HSE06 ΔSCF on r²SCAN geometries run on cubic scandium sesquioxide [Ia-3, #206], (Zr_Sc + Zr_Sc) complex, charge 0, on the Sc site with 6 O at 2.08 to 2.16 Å, atom: Sc with 6 O at 2.08 to 2.32 Å, 3.4 Å from the defect (remark: such values missed their lab check, which had only other elements; less sure, as charge may have moved towards the hole) finished: Sc 2p BE shift referenced to the same crystallographic site in the pristine host = -1.78 eV, ΔEB(Sc 2p) relative to the perfect-crystal Sc site average = -1.81 eV
hybrid DFT (HSE06) run on monoclinic hafnium(IV) oxide, (Lu_Hf + Nb_Hf) complex, charge -1, spin 1/2, about C1 symmetry finished: total hafnium spin population = 0.04 electrons, total lutetium spin population = 0.00 electrons, total niobium spin population = 0.77 electrons, total oxygen spin population = 0.19 electrons
r²SCAN on HSE06 geometries run on ordered Hf0.5Zr0.5O2 [Pc, #7], Rh_Hf center, polar orthorhombic phase, Hf and Zr in alternate (001) planes, charge 0, spin 1/2, about C1 symmetry, nucleus: O with 1 Rh at 2.07 Å, 2 Zr at 2.13 to 2.25 Å and 1 Hf at 2.35 Å, 2.07 Å from the atom with the most spin finished: ¹⁷O quadrupolar coupling constant CQ = -4.49 MHz, net spin within the atom's Voronoi cell = 0.098 electrons
LDA on r²SCAN+rVV10 geometries run on a free-standing (101) film of 6 cation layers cut from tetragonal (P42/nmc) ZrO2, indexed on a 3.6 × 3.6 × 5.2 Å cell, with 2 H2O taken up on each face, doped with 1 La for Zr and 1 interstitial H per 45 Å² cell, dopants in the outermost cation layer (remark: not checked against measurements; includes a lasting rearrangement of the host; sensitive to the arrangement of H) finished: vacuum-level step change ΔΔE_vac (doped minus undoped, dopant side minus opposite side) = -0.45 eV
DFT (r2SCAN) run on rutile tin(IV) oxide, vanadium on the tin site, net spin 1 μB at charge 0 and 2 μB at charge -1 (remark: one charge would lose its carrier to a band; such energies were too low in their lab check) finished: vertical excitation energy from the defect level to the CBM, initial charge state -1 = 0.23 eV, Eem^vert (h⁺ capture, initial q = -1) = 1.55 eV
DFT (r2SCAN) run on Ti2AlC [P63/mmc, #194], Cr_Ti center (remark: not checked against measurements) finished: dissolution energy of Cr with elemental bulk Cr and Ti as reference states = 1.53 eV
r²SCAN ΔSCF on r²SCAN+rVV10 geometries run on (101) surface of α-cristobalite SiO2 with a single-silanol density of 4.9 nm⁻², C atom (in C2H6AlO; bonded to 3 H and Al) of the adsorbed product of the step O-AlMe2* + N2O → O-AlMe(OMe)* + N2 (earlier: AlMe3 monomer binds at O-H and loses Me as CH4), coverage 0.61 per nm² (remark: not checked against measurements; the product may have lower forms) finished: ΔBE(C 1s) vs. C bonded to 3 H and Al in AlMe3(g) = -0.37 eV, initial-state C 1s CLS (ref.: C bonded to 3 H and Al in gas-phase TMA, AlMe3) = 0.13 eV, ΔBE_final(C 1s) vs. gas-phase AlMe3, C with 3 H and Al neighbours = -0.50 eV
hybrid DFT (HSE06) run on H_i in a-In-Sn-Zn-O (In:Sn:Zn = 1:1:1), 150-atom sample no. 2 (remark: a learned potential made the glass; not checked against measurements; the RPA puts such levels lower in energy) finished: conduction band minimum minus the (+1/-1) transition level from the lowest formation energy over sites in each charge state (only the hydride included for -1) = -1.25 eV, depth of the thermodynamic transition level ε(+1/-1) below the CBM, using the most stable site for each charge = -0.74 eV
r²SCAN-D4//ωB97X-D3(BJ) run on addition reaction RuOF4 + HI → Ru(OH)F4I in the gas phase (remark: not checked against measurements; spin-contaminated) finished: enthalpy of reaction at 298 K = -62.0 kJ/mol
r²SCAN+rVV10 run on short-circuited W(110)/Hf0.5Zr0.5O2(001)/W(110) capacitor with a polar Pca2_1 film, 8 cation planes thick, ordered alloy, bcc W strained to fit the film, abrupt single-domain model, polarization counted from cubic fluorite, with V in place of all the outermost cations and 1/2 O added for each outermost cation at its top interface, at the bottom electrode (remark: this method missed its lab check; sensitive to spin; includes any change in the interface's bonding) finished: switching-induced shift of the electron injection barrier (P away from minus toward the electrode) = -0.40 eV, λ_eff = -0.030 Å
r²SCAN+rVV10//rev-vdW-DF2 run on atomic O adlayer on Al-terminated Ni2Al3(10-11), 1.21 nm² cell (remark: not checked against measurements; the surface itself rearranges; may be far too high, as forms that rebuild the surface were set aside) finished: mean reaction energy per adsorbate for forming the adlayer from O2(g), at 13.2 nm⁻² = -4.58 eV, mean reaction energy per adsorbate for forming the adlayer from O2(g), at 15.7 nm⁻² = -4.43 eV
PBEsol ΔSCF on r²SCAN+rVV10 geometries run on amorphous InGaZnO4 bearing 6.9 OH groups per square nanometer, C atom (in C6H17HfN2O; bonded to 2 H, N and C; C-N 1.46 Å, C-C 1.53 Å) of the adsorbed product of the step O-Hf(NEtMe)3* + H2O → O-Hf(NEtMe)2(OH)* + HNEtMe (earlier: Hf(NEtMe)4 binds at O-H and loses NEtMe as HNEtMe), coverage 0.86 per nm² (remark: not checked against measurements; one small patch, and a learned potential made the glass; the surface is metastable, as it has a lower form; the product may have lower forms) finished: C 1s CLS relative to C bonded to 2 H, one N and one C in an isolated Hf(NEtMe)4 molecule = -1.07 eV
DFT (r2SCAN) run on beta-gallium sesquioxide, (Si_Ga + O_i) complex, charge +1, at a 4-fold site of Ga and a 3-fold site of O, Cs symmetry, local vibrational mode: the 4th highest of 5, shared by the defect's Si and O finished: kinetic energy distribution (KED) fraction for the Si atom in the defect = 0.33, fraction of the mode's kinetic energy on one O atom 1.64 Å from the defect Si atom = 0.29, kinetic energy distribution (KED) fraction for the O atom in the defect = 0.24, kinetic energy distribution (KED) fraction for the more strongly contributing of 2 O atoms located 1.63 Å from the defect Si = 0.04, proportion of the vibrational mode's kinetic energy carried by an O neighbour 1.63 Å away from the Si of the defect (lesser share of 2 such neighbours) = 0.03
HISS run on extra F atom at an interstitial site near the amorphous Al2O3/amorphous InGaZn4O7 interface, 5.3 Å into the amorphous Al2O3 from interface 1, bonded to 2 Al at charge +1, bonded to 1 Al at charge -1 (remark: one site in one model; shallow levels aren't counted; includes a wider rearrangement of the stack; its depth differs with its charge) finished: stable charge state at the VBM of amorphous InGaZn4O7 = 1 e, q at EF = E_CBM of amorphous InGaZn4O7 = -1 e
r²SCAN on HSE06 geometries run on zinc monoxide, Pb_Zn center, charge +1, spin 1/2, about C3v symmetry, nucleus: O with 4 Zn at 1.98 to 2.02 Å, 3.16 Å from the atom with the most spin finished: ¹⁷O quadrupolar coupling constant CQ = 0.40 MHz, net spin within the atom's Voronoi cell = 0.012 electrons
HSE06 on r²SCAN geometries run on a-In–Ga–Zn–O with cation ratio In:Ga:Zn = 4:1:1, O atom (bonded to 2 In, 1 Ga and 1 Zn at 1.89 to 2.35 Å), defect-free, quenched sample 5 (remark: such values missed their lab check; a learned potential made the glass) finished: ¹⁷O quadrupolar coupling constant C_Q = -1.40 MHz
PBEsol ΔSCF on r²SCAN+rVV10 geometries run on bare Co(0001) surface, surface Co atom (bonded to H and 9 Co, and to C of the adsorbate; level with the adsorbate-free surface's top heavy atom) beside intact adsorbed CoCp2, coverage 1.19 per nm² (remark: its lab check passed, but had no case like this; partly dissociated, with a bond stretched by over 18%; its calibration, in a metal, may not carry over; at best metastable, as a reacted form is lower; about the mean of a spin-split line) finished: EB(Co 2p3/2) (EF = 0, calibrated to one experimental line) = 778.22 eV
RPBE-D3//r²SCAN+rVV10 run on tBuOH adsorbed on bare monoclinic ZrO2(-111), coverage 0.75 per nm², reacted: split into C4H9O (on Zr) and H (on O), 1 O-H bond opened (remark: other products may be lower) finished: reactive chemisorption energy, gas-phase reference (negative = exothermic) = -1.39 eV
rev-vdW-DF2 run on bromine loss from adsorbed SiBr4 (SiBr4* → SiBr3* + Br*) on the Mo/Si-terminated (110) slab of tetragonal MoSi2 (remark: this method missed its lab check; the barrier may be too low, as DFT didn't follow the whole path) finished: activation energy from the adsorbed reactant = 0.33 eV, Ea,app (from the gas-phase reactant) = -2.19 eV
B2GP-PLYP-D3(BJ)//ωB97X-D3(BJ) run on gas-phase dissociative ionization e⁻ + CoCp(CO)(NMe3) → CoCp(CO)⁺ + NMe3 + 2 e⁻ (remark: not checked against measurements; a ground state's spin is unsure; spin-contaminated) finished: thermodynamic threshold energy at 0 K = 7.73 eV
PBEsol on HSE06 geometries run on gallium monoarsenide, (C_As + Ga_As) complex, charge 0, spin 1/2, about Cs symmetry, nucleus: Ga with 3 As at 2.41 to 2.48 Å and 1 Ga at 2.52 Å, 2.52 Å from the atom with the most spin, mean of 2 alike (remark: probably depends on the cell's size; the isotropic part lacks core polarization) finished: gallium-69 contact hyperfine constant = 150 MHz, ⁶⁹Ga anisotropic hyperfine parameter b (A∥ = a + 2b) = 31.1 MHz
r²SCAN ΔSCF run on gallium mononitride, (S_N + Sc_Ga) complex, charge +1, atom: Ga with 3 N at 1.91 to 1.92 Å and 1 S at 2.25 Å, 2.3 Å from the defect (remark: such values missed their lab check, which had only other elements) finished: ΔEB(Ga 2p) relative to the perfect crystal = 0.67 eV, initial-state component of the gallium 2p XPS chemical shift, referenced to the defect-free host = 0.79 eV, final-state relaxation contribution to the Ga 2p BE shift from the perfect-lattice value = -0.12 eV
HSE06 on r²SCAN geometries run on a-GaZnO (Ga:Zn = 1:5), Zn atom (bonded to 4 O; 3.67 Å from the defect) (the lower in coupling of 2 such) at an O vacancy (charge +2; the missing O was bonded to 2 Ga and 1 Zn; nearest metals Ga at 1.9 Å, Zn at 2.2 Å, Zn at 3.3 Å, Zn at 3.5 Å and Zn at 3.5 Å) (remark: such values missed their lab check; a learned potential made the glass; includes a lasting rearrangement of the glass) finished: C_Q(⁶⁷Zn) = -21.0 MHz
PBE0-D3(BJ)/SMD//B3LYP-D4 run on breaking of the Ga-O bond in a cluster model of Ga2O3, Ga(OH)2(H2O)-OGa(OH)2(H2O), on reaction with F⁻ in the aqueous phase, 3 further explicit waters, etchant at 1 mol/L, a path on which the metal first binds the new group (remark: this method missed its lab check; includes the metal's uptake of water; the metal may hold too few waters; forms with a further bridge, which can be much lower, were left out) finished: ΔG of TS1 for Ga-F bond formation at 25 °C with respect to the separate reactants = 25.9 kJ/mol